r2SCAN+rVV10 gives TiCl4 adsorbed on fluorinated MgO(111), with 13.1 bridging F per nm² (non-dissociative adsorption, θ = 1.09 nm⁻²) a closest-contact distance between adsorbate Ti and surface F atoms not bonded to each other of 3.57 Å and a largest adsorption-induced change in Ti-Cl bond length of 0.002 Å.